DFT results

HfSe2, sheet by PBE → mean distance to the nearest neighbour 2.689 Å, height between the outermost atoms 3.152 Å, lattice constant a 3.773 Å, mean distance from the Hf site to its 6 nearest neighbours 2.689 Å
Ba5SnO6, sheet, on the lattice of Pb5SnO6 by r2SCAN (remark: doubtful) → ionization energy 1.3 eV
CuScO2 (copper scandium oxide) in P6_3/mmc, using the CuGaO2 cell parameters by PBE → mean distance to the nearest neighbour 1.871 Å, mean distance from the Sc site to its 6 nearest neighbours 2.052 Å
La4SbBi3 in Pm-3m by AM05 → volume 35 Å³/atom
Al4As3Sb in P3m1 by SevenNet-l3i5+D3(BJ) (machine-learned potential) → lowest optical phonon at the zone centre (negative if imaginary) 47.24 cm⁻¹
Zn5S2Se2Te in I-4m2, +1% uniaxial strain along [001] by PET-MAD-S 1.6 (machine-learned potential) → volume 23 Å³/atom
TaW in Cmmm by RPBE → density of states within about 0.2 eV of the Fermi level 0.719 states/eV per atom, mean Fermi velocity 6.553 10⁵ m/s
ScSbSe2Te, 2D sheet, in-plane strain: +2%, biaxial by WC (remark: doubtful) → ionization energy 6.1 eV